Calculated properties

Formula & Space group & Case & Theory & Result \\
\hline
As1 P2 Se1 Y4 & P2/m & - & PBEsol+SOC & average DOS within approximately ±0.2 eV of the Fermi level 0.218 states/eV per atom \\
HfTi3N4 & Pmmm & - & r²SCAN & average DOS within approximately ±0.2 eV of the Fermi level 0.383 states/eV per atom; G_VRH 185.7 GPa; Young's modulus E in the Hill approximation 457.1 GPa; Poisson's ratio from the Hill-averaged bulk and shear moduli 0.231; longitudinal wave velocity of the polycrystalline aggregate 8.267 km/s; transverse acoustic velocity v_T in polycrystalline form 4.892 km/s \\
Al2 Ba1 Hg2 Sc1 & P-3m1 & - & GGA-PBEsol & average DOS within approximately ±0.2 eV of the Fermi level 0.536 states/eV per atom; G_VRH 36.14 GPa; Young's modulus E in the Hill approximation 89.71 GPa; elastic stiffness coefficient c11 130.7 GPa; elastic stiffness coefficient c12 43.61 GPa; elastic stiffness coefficient c13 25.88 GPa \\
rock-salt TiC & Fm-3m & +1% uniaxial strain along [110] & WC & average DOS within approximately ±0.2 eV of the Fermi level 0.153 states/eV per atom; avg. Fermi velocity v_F 5.510 10⁵ m/s \\
B1 Cu1 Ti1 & P-3m1 & cell parameters taken from TiAuB & HSE06 & average DOS within approximately ±0.2 eV of the Fermi level 0.482 states/eV per atom \\
Sc3AgAl2 & P4/mmm & on the lattice of Sc3CuAl2 & HISS & average DOS within approximately ±0.2 eV of the Fermi level 0.435 states/eV per atom \\
Co1 Nb2 Ru3 & R-3m & cell parameters taken from Nb2Fe3Co & HSE03 & average DOS within approximately ±0.2 eV of the Fermi level 0.962 states/eV per atom \\
Co1 Ge1 Ni1 Si3 & R3m & uniaxial [0001] strain of +1.6%, laterally clamped & vdW-DF-C09 & average DOS within approximately ±0.2 eV of the Fermi level 0.197 states/eV per atom; strain-induced change in total energy 2.613 meV/atom; applied uniaxial stress (σ > 0 for tension) 3.581 GPa \\
Ag2 La1 Y3 & P4/mmm & - & WC & average DOS within approximately ±0.2 eV of the Fermi level 1.190 states/eV per atom \\
As1 Ca1 Ni4 P2 & P4/mmm & - & LDA & average DOS within approximately ±0.2 eV of the Fermi level 0.625 states/eV per atom \\
Co1 Cu1 Ni1 Sn2 & P3m1 & - & LAK & average DOS within approximately ±0.2 eV of the Fermi level 0.593 states/eV per atom \\
Al1 Ca2 Rh3 & R-3m & - & LAK & average DOS within approximately ±0.2 eV of the Fermi level 0.439 states/eV per atom \\
Mo1 N1 V1 & P4/nmm & - & r2SCAN+SOC & average DOS within approximately ±0.2 eV of the Fermi level 0.571 states/eV per atom \\
Al3 Au1 Ru2 & P4/mmm & cell parameters taken from Ru2CuAl3 & WC & average DOS within approximately ±0.2 eV of the Fermi level 0.236 states/eV per atom \\
C1 Si3 & P3m1 & - & WC & average DOS within approximately ±0.2 eV of the Fermi level 0.244 states/eV per atom; avg. Fermi velocity v_F 5.440 10⁵ m/s \\
Ni1 P2 Y1 & I-4m2 & - & WC & average DOS within approximately ±0.2 eV of the Fermi level 0.318 states/eV per atom; avg. Fermi velocity v_F 6.029 10⁵ m/s \\